DFT results

crystal	space group	method	incompressibility [GPa]	lab value
CoTiNiAl	Pmmm	PET-OMat-S (machine-learned potential)	155	-
rock-salt LaAs	Fm-3m	PET-OMAD-S (machine-learned potential)	75	bulk modulus = 92 GPa